Computed values

FeAlGe (space group P4/nmm) by PBEsol+DMFT -> largest persistent d-electron local moment in the paramagnet 0.236 μB, largest instantaneous d-shell moment m_inst 1.658 μB, effective mass enhancement 1.331